Calculated properties

Crystal; Space group; Case; Method; Electronic density of states near the Fermi level (within about 0.4 eV) [states/eV per atom]
Ti₆Co₅; No. 65; neutral titanium self-interstitial, supercell of 33 atoms; r2SCAN; 1.047